When La$_3$P$_2$S (P$\bar{3}$m1, #164) is calculated with r²SCAN, the computed energy band gap is 0.00 eV. When $\mathrm{Ge_{P}}$ in calcium copper phosphide CaCuP (P6$_3$/mmc, #194) (12.5% Ge doping) is calculated with r²SCAN (remark: doubtful: the average over energy may be far from the value at the Fermi level itself, and can even change the other way), the electronic DOS in a window of about ±0.4 eV centered on the Fermi energy is 0.131 states/eV per atom. When Hf$_3$S$_2$Se$_2$Te$_2$ (C2, #5) is calculated with mBEEF, the direction-averaged hole mass m$_h$ (harmonic mean) is 0.288 m_e. We ran r²SCAN on the (010) surface of Cs2TlAs (Amm2) (5.6 Å film) and found that its ionization potential is 1.59 eV. When tricopper silicide (Pm$\bar{3}$m, #221) is calculated with BEEF-vdW, the computed energy band gap is 0.00 eV. When MgZn$_3$S$_3$Te (Pm, #6) is calculated with r²SCAN, the unit-cell edge length a is 6.546 Å, the cell length b is 3.990 Å, the unit-cell parameter c is 6.893 Å and the β angle of the conventional unit cell is 90.04 °. When Ca$_4$BiTe$_2$Br (Cccm, #66) is calculated with TM, the median energy of optical transitions is 4.088 eV. When $\mathrm{N_{O}}$ in silver nickel oxide Ag$_2$NiO$_2$ (R$\bar{3}$m, #166) (25% N doping) is calculated with WC, the electronic DOS in a window of about ±0.4 eV centered on the Fermi energy is 0.335 states/eV per atom, the spin polarization P close to the Fermi level is 25.64 %, the net spin magnetization integrated over the cell is 0.464 μ_B and the maximum local spin moment is 0.347 μ_B. We ran PBEsol on the (010) facet of radium cobalt nitride RaCoN$_3$ (C2/m, #12) (4.5-Å-thick slab) and found that its E$_{vac}$ − E$_{CBM}$ is 2.37 eV. When $\mathrm{Pd_{Cu}}$ (site 2 of 2) in La-Cu-Ga compound La$_2$Cu$_3$Ga (Fmmm, #69) (5.56% Pd doping) is calculated with r2SCAN+D3(BJ)-ATM, the electronic DOS in a window of about ±0.4 eV centered on the Fermi energy is 0.755 states/eV per atom. We ran r2SCAN+SOC on the (10-10) surface of ThNF (R-3m) (6.9 Å film) and found that its E$_{vac}$ − E$_{CBM}$ is 2.43 eV. When a neutral Si vacancy (site 1 of 4) in SiSn (P3m1) (32-atom cell, Sn-rich) is calculated with r2SCAN+D3(BJ)+SOC (remark: doubtful: it includes the strain energy of another functional's geometry), the formation energy E$_f$ is 1.92 eV.